Calculated properties

Ba3SrCd2Sb4 (Cm) by SevenNet-0 (machine-learned potential) => polycrystalline transverse sound velocity 1.595 km/s, Debye temperature (elastic) 158.7 K
monoclinic HSeTeY (No. 6) by HSE06+D3 => highest Γ-point phonon frequency of the simulation cell 2405 cm-1, mixing energy relative to YHSe2 and YHTe2 in the P21/m structure 23.68 meV/atom
orthorhombic ordered Ba0.5Ca0.5F2 (No. 63) by DFT (r2SCAN) => lowest zone-centre optic mode frequency (negative when imaginary) -97.02 cm-1, direction-averaged optical dielectric constant 2.119, zero-frequency electronic refractive index (directional average) 1.456
hexagonal hafnium ditelluride (No. 186) by rVV10 (remark: without LO-TO splitting) => highest Γ-point phonon frequency 175 cm-1
tetragonal Al3CCr8 (No. 89) by DFT (r2SCAN) => calculated energy gap 0.0 eV
orthorhombic Ba2O5RbTa (No. 71) by BLYP (remark: doubtful: it includes the strain energy of another functional's geometry) => formation energy from the elements -2.8 eV per atom
CdSbS2Br (C2/m) by DFT (r2SCAN) => calculated energy gap 1.9 eV
tetragonal ordered Mg0.5Hg0.5Se (No. 123) by WC => mean density of states in a window of roughly ±0.4 eV centred on EF 0.243 states/eV per atom